Computed values

[hybrid DFT (HSE06)] RbAgBr3 [P21/c, no. 14]: theoretical band gap = 1.17 eV
[hybrid DFT (HSE06)] double perovskite Sr2FeIrO6 [C2/m, no. 12]: theoretical band gap = 0.93 eV
[r2SCAN+rVV10] SiOCl2 [P-1, no. 2]: density = 2.14 g/cm³, energy above competing phases = 16 meV/atom, cohesive energy = 4.64 eV/atom
[hybrid DFT (HSE06)] KReO2F4 [P-421m, no. 113]: theoretical band gap = 5.09 eV